Formula & Case & Functional & Remark & Dissociation energy at 0 K [eV] \\
\hline
Sr(O$_{2}$CH) → Sr + O$_{2}$CH (gas phase) & - & ωB97M-V//ωB97X-D3(BJ) & not checked against measurements & 4.66 \\
the gas-phase dissociation La(OMe)2 → La(OMe) + OCH3 & - & PBE0-D3(BJ)//ωB97X-D3(BJ) & not checked against measurements & 4.54 \\
vapor-phase elimination of atomic H from HONO to give NO$_{2}$ & parent molecule: nitrous acid & ωB97M-V//ωB97X-D3(BJ) & not checked against measurements & 3.35 \\
gas-phase dissociation Ir(C5Me5)(CO)2 → Ir(C5Me5)(CO) + CO & - & B2GP-PLYP-D3(BJ)//ωB97X-D3(BJ) & not checked against measurements; a ground state's spin is unsure & 3.15 \\
the gas-phase dissociation RuO(OH)2 → Ru(OH)2 + O & - & ωB97M-V//ωB97X-D3(BJ) & not checked against measurements; a ground state's spin is unsure & 4.48 \\
the gas-phase dissociation SnOF → SnF + O & - & ωB97M-V//ωB97X-D3(BJ) & not checked against measurements & 3.43 \\
gas-phase dissociation SiEtF → SiF + C2H5 & - & PBE0-D3(BJ)//ωB97X-D3(BJ) & not checked against measurements & 2.91 \\
homolytic cleavage of the Ga–H bond in gaseous GaH & - & B2GP-PLYP-D3(BJ)//ωB97X-D3(BJ) & not checked against measurements & 2.71 \\
gas-phase dissociation MgCl(OMe) → MgCl + OCH3 & - & r2SCAN-D4//ωB97X-D3(BJ) & not checked against measurements & 3.76 \\
gas-phase dissociation HfCl3(NHtBu) → HfCl2(NHtBu) + Cl & - & B2GP-PLYP-D3(BJ)//ωB97X-D3(BJ) & not checked against measurements & 5.37 \\
the gas-phase dissociation SiMe3(nPr) → SiMe2(nPr) + CH3 & - & ωB97M-V//ωB97X-D3(BJ) & not checked against measurements & 4.04 \\
gas-phase dissociation IrCp → Ir + Cp & - & r2SCAN-D4//ωB97X-D3(BJ) & not checked against measurements; includes a large, rough spin-orbit shift & 3.04 \\
vapor-phase elimination of atomic F from OsO$_{2}$F to give OsO$_{2}$ & - & B2GP-PLYP-D3(BJ)//ωB97X-D3(BJ) & not checked against measurements & 5.04 \\
gas-phase dissociation SnMe3I → SnMe3 + I & - & PBE0-D3(BJ)//ωB97X-D3(BJ) & not checked against measurements & 3.08 \\
gas-phase dissociation SiMe2(OSiH3) → SiMe(OSiH3) + CH3 & - & r2SCAN-D4//ωB97X-D3(BJ) & not checked against measurements & 2.43 \\
B(NH$_{2}$)$_{3}$ → B(NH$_{2}$)$_{2}$ + NH$_{2}$ (gas phase) & - & B2GP-PLYP-D3(BJ)//ωB97X-D3(BJ) & not checked against measurements & 5.29 \\
gas-phase dissociation ZnMe(SMe) → ZnMe + SMe & - & ωB97M-V//ωB97X-D3(BJ) & not checked against measurements & 3.39 \\
gas-phase dissociation BMeI2 → BI2 + CH3 & - & PBE0-D3(BJ)//ωB97X-D3(BJ) & not checked against measurements & 4.27 \\
homolytic cleavage of the Re–S bond in gaseous ReS & - & ωB97M-V//ωB97X-D3(BJ) & not checked against measurements; a ground state's spin is unsure & 3.47 \\
vapor-phase elimination of atomic Br from SiHFClBr to give SiHFCl & - & B2GP-PLYP-D3(BJ)//ωB97X-D3(BJ) & not checked against measurements & 4.05 \\
gas-phase dissociation GaF3(OMe2) → GaF2(OMe2) + F & - & PBE0-D3(BJ)//ωB97X-D3(BJ) & not checked against measurements & 5.40 \\
vapor-phase elimination of atomic F from SnF$_{3}$ to give SnF$_{2}$ & - & r2SCAN-D4//ωB97X-D3(BJ) & not checked against measurements & 2.79 \\
gas-phase dissociation mmp → CH3OCH2C(CH3)2 + O & parent molecule: 1-methoxy-2-methyl-2-propoxyl radical & PBE0-D3(BJ)//ωB97X-D3(BJ) & not checked against measurements & 3.92 \\
gas-phase dissociation AlHPh → AlH + Ph & - & B2GP-PLYP-D3(BJ)//ωB97X-D3(BJ) & not checked against measurements & 2.51 \\
Ge(OH)$_{3}$ → Ge(OH)$_{2}$ + OH (gas phase) & - & ωB97M-V//ωB97X-D3(BJ) & not checked against measurements & 1.99 \\
vapor-phase elimination of atomic Br from WOBr to give WO & - & B2GP-PLYP-D3(BJ)//ωB97X-D3(BJ) & not checked against measurements; a ground state's spin is unsure & 3.88 \\
gas-phase dissociation GeHEt → GeEt + H & - & B2GP-PLYP-D3(BJ)//ωB97X-D3(BJ) & not checked against measurements & 2.83 \\
gas-phase dissociation BMe2(NH2) → BMe2 + NH2 & - & PBE0-D3(BJ)//ωB97X-D3(BJ) & not checked against measurements & 5.67 \\
the gas-phase dissociation BBr3(CO) → BBr2(CO) + Br & - & r2SCAN-D4//ωB97X-D3(BJ) & not checked against measurements & 2.60 \\
the gas-phase dissociation GaH(NH2)2 → Ga(NH2)2 + H & - & B2GP-PLYP-D3(BJ)//ωB97X-D3(BJ) & not checked against measurements & 3.49 \\
gas-phase dissociation Ga(iPr) → Ga + iPr & - & CCSD(T)//ωB97X-D3(BJ) & not checked against measurements & 2.28 \\
gas-phase dissociation SnH3(SiMe3) → SnH2(SiMe3) + H & - & ωB97M-V//ωB97X-D3(BJ) & not checked against measurements & 3.12 \\